crystal & functional & remark & result \\
\hline
the reaction N2O* → N2* + O* on Ru(0001) & harmonic transition-state theory on rev-vdW-DF2 & this method missed its lab check on barriers & log10 of the rate constant of the forward reaction in s⁻¹ at 200 °C 12.1; log10 of the rate constant of the forward reaction in s⁻¹ at 300 °C 12.2; log10 of the rate constant of the forward reaction in s⁻¹ at 400 °C 12.2; log10 of the site-normalized backward rate constant in s⁻¹ at unit coverages, 300 °C -13.3; log10 of the reactive sticking coefficient at 300 °C 0.0 \\
decomposition of surface-bound CH$_{3}$C(CH)OH to surface-bound CH$_{3}$C(CH)O and hydrogen adatom on Mo(110) & harmonic transition-state theory on RPBE//rev-vdW-DF2 & - & log10 of the rate constant of the forward reaction in s⁻¹ at 200 °C 9.7; log10 of the rate constant of the forward reaction in s⁻¹ at 300 °C 10.3; log10 of the rate constant of the forward reaction in s⁻¹ at 400 °C 10.8; log10 of the site-normalized backward rate constant in s⁻¹ at unit coverages, 300 °C 1.0 \\